Compound & Symmetry & System & Method & Remark & Result \\
\hline
wurtzite GaN with Be on 8.33% of the cation sites and Zr on 8.33% of the cation sites & - & stress-free, one quasi-random Ga40Be4Zr4N48 cell, uniform polarization reversal through the layered hexagonal structure & DFT-LDA & not checked against measurements & ferroelectric switching barrier 359.6 meV per formula unit; energy difference between the reversed and initial states at fixed dopant positions -6.8 meV per formula unit; half the switched polarization along c 132.0 μC/cm² \\
monoclinic HfO2 & P21/c & Ti on Hf's site next to a vacancy of O, on the O site with 3 Hf neighbours at a mean 2.08 Å, net spin 2 μB at charge 0 and 1 μB at charge -1, in a metastable form at charge -1 & DD-r2SCAN & such values missed their lab check & lattice relaxation energy in charge state 0, starting from the relaxed structure of charge state -1 1.03 eV; Huang–Rhys factor in charge state 0, starting from the geometry of charge state -1 32; effective vibrational quantum ħΩ at charge 0 along the generalized coordinate Q between charge states 0 and -1 26 meV; lattice relaxation energy in charge state -1, starting from the relaxed structure of charge state 0 0.87 eV; Huang–Rhys factor in charge state -1, starting from the geometry of charge state 0 28; effective vibrational quantum ħΩ at charge -1 along the generalized coordinate Q between charge states 0 and -1 24 meV \\
CH$_{3}$C(C)NC on Al/Co-terminated CoAl(110) with 2.2 preadsorbed I atoms/nm² & - & periodic surface cell of 0.91 square nanometres & r2SCAN+rVV10//rev-vdW-DF2 & the same calculation in rev-vdW-DF2 missed its lab check on clean surfaces; the energy of spin polarization is rev-vdW-DF2's; the slab's lower magnetic state isn't used & formation energy E$_{f}$ with respect to gaseous CH$_{4}$, NH$_{3}$ and H$_{2}$ 5.06 eV \\
aluminum nitride (AlN) & P6$_{3}$mc & cleavage along the (10-11) plane, w-structure, cut plane between atomic layers spaced by 0.39 Å, Al termination on both sides & r2SCAN meta-GGA & on a k-mesh that may miss the band edges & calculated bandgap at a rigid opening displacement of 0.15 Å 4.81 eV; calculated bandgap at a rigid opening displacement of 0.3 Å 4.57 eV; calculated bandgap at a rigid opening displacement of 0.45 Å 4.19 eV; calculated bandgap at a rigid opening displacement of 0.6 Å 3.70 eV; calculated bandgap at a rigid opening displacement of 0.8 Å 2.96 eV; calculated bandgap at a rigid opening displacement of 1.05 Å 2.05 eV \\